Q: What does DFT-HSE06 give for TlBO3 in R-3c, rhombohedral?
A: The volume is 11.4 Å³ per atom.

Q: What does r2SCAN+rVV10 give for InZr2S4 in P2/m, monoclinic?
A: The volume is 25.1 Å³ per atom.

Q: What does r2SCAN+rVV10 give for Ba3SbI3 in I4_132, cubic?
A: The volume is 48.9 Å³ per atom.

Task: estimate the r2SCAN+rVV10 result for Eu3Tl2 in P4/mbm, tetragonal.
Answer: volume 32.9 Å³ per atom

Q: What does DFT-PBEsol give for Lu4SiS3 in I4/mmm, tetragonal?
A: The volume is 19.6 Å³ per atom.

Task: estimate the DFT-r2SCAN result for Nd2MgIr2 in Immm, orthorhombic.
Answer: volume 22.4 Å³ per atom

Q: What does DFT-r2SCAN give for Hf24C8P8H in Pmm2, orthorhombic (no spin)?
A: The volume is 15.5 Å³ per atom.

Q: What does DFT-r2SCAN give for TiCu3Al in R-3m, rhombohedral?
A: The volume is 13.2 Å³ per atom.

Q: What does DFT-r2SCAN give for SrZr8Nb7C16 in P-1, triclinic?
A: The volume is 12.5 Å³ per atom.

Task: estimate the DFT-r2SCAN result for CuSn2Sb3 in Cc.
Answer: volume 31.8 Å³ per atom

Task: estimate the DFT-r2SCAN result for Pb4Ti3TeO13 in R3m, rhombohedral.
Answer: volume 13.2 Å³ per atom

Q: What does r2SCANh give for BaAg2O2 in I41/amd?
A: The volume is 18.5 Å³ per atom.